{"compound": "interstitial H near the interface of Al2O3 on cation-terminated In0.5Ga0.5As(001)", "system": "0.4 Å into the amorphous Al2O3 from interface 1, the upper cation-terminated (001) face of In0.5Ga0.5As against Al2O3, bonded to 1 O at charge +1, bonded to 1 In at charge -1", "method": "r2SCAN meta-GGA", "remark": "one site in one model; one charge is only metastable; includes a wider rearrangement of the stack; the H stays a proton, with its electrons on the stack's own atoms; not converged with the cell's size; a charge may be bound only by the small cell; the same calculation in HSE06 missed its lab check", "thermodynamic charge-state transition energy (0/-1) from the valence band top of In0.5Ga0.5As [eV]": 0.53}